Calculated properties

Within PBEsol on rescaled r2SCAN geometries, Ar trapped at a vacancy of Ni in NiAl in Pm-3m (remark: not checked against measurements; the small cell strains the interstitial, raising its energy) is found to have a log10 of the vacancy concentration per host atom required to trap 50% of the Ar at 100 °C of -57.1, a log10 of the vacancy concentration per host atom required to trap 50% of the Ar at 400 °C of -31.5 and a log10 of the vacancy concentration per host atom required to trap 50% of the Ar at 800 °C of -19.7.

Within r2SCAN+rVV10 + harmonic transition-state theory on rescaled r2SCAN geometries and vibrations, C migration by the interstitial mechanism in Ni2Si in Pnma (in the fastest direction, along [010]) (remark: not checked against measurements) is found to have a log10 of the diffusion coefficient in m²/s at 100 °C of -18.1, a log10 of the diffusion coefficient in m²/s at 400 °C of -12.8, a log10 of the diffusion coefficient in m²/s at 800 °C of -10.3, a diffusion Ea (local Arrhenius slope, 400 °C) of 0.88 eV and a log₁₀ of the diffusivity prefactor in m²/s at 400 °C of -6.2.